DFT results

hybrid DFT (HSE06) run on MnHgSe2 [R-3m] finished: net magnetization = 0.75 μB/atom
DFT (r2SCAN) run on VTi2SiC4 [P3m1], -1% [11-20] uniaxial strain finished: cell parameter a = 3.211 angstrom, c-axis lattice parameter = 10.72 angstrom, density ρ = 3.890 g/cm^3, avg. NN distance r_NN = 1.944 angstrom, distance from silicon to the closest atom in its first coordination shell = 1.878 angstrom, maximum first-shell bond length around silicon = 1.947 angstrom
MACE-MPA-0 (machine-learned potential) run on MgHgSn2P4 [I-4] finished: ΔE_f = -0.14 eV/atom
r2SCAN+rVV10 run on IrRu [Pmmn] finished: cell volume per atom = 13.7 Å³ per atom
GW (G0W0 from r2SCAN) run on LaAuSe2 [Pnnm] finished: computed direct gap E_g,dir = 2.271 eV
DFT (PBEsol) run on Ir2NiPt2 [R-3m] finished: polycrystalline transverse sound velocity = 2.657 km s⁻¹, Debye temperature (elastic) = 368.1 K
optB86b-vdW run on Hf2Pd3Pt3 [Fmmm] finished: DOS within ~0.4 eV of E_F = 0.319 states/eV per atom, ΔE_mix vs. Pm-3m HfPd3 and Pm-3m HfPt3 = -24.84 meV per atom
DFT (r2SCAN) run on L12 PtPd3, (001) in-plane biaxial strain of -1% finished: density ρ = 14.34 g/cm^3, avg. NN distance r_NN = 2.739 angstrom, distance from palladium to the closest atom in its first coordination shell = 2.739 angstrom, maximum first-shell bond length around palladium = 2.773 angstrom, strain perpendicular to the (001) plane = 1.477 %
DFT (r2SCAN) run on Mg2Zn3Se4Te [Imm2] finished: cell volume per atom = 25.3 Å³ per atom
hybrid DFT (HSE06) run on In4AlPSb4 [I-4m2] finished: computed electronic band gap = 0.60 eV
rVV10 run on monoclinic As2Se3, +2.25% (010) biaxial strain, out-of-plane dimension fixed finished: computed direct gap E_g,dir = 1.177 eV [measured: unstrained As2Se3 (phase not stated): smallest direct gap = 2.0 eV (single crystal, 300 K, optical absorption)]
PET-OMat-S (machine-learned potential) run on Rb2ZrClI3Br2 [Cm], +2% [001] uniaxial strain finished: cell volume per atom = 42.4 Å³ per atom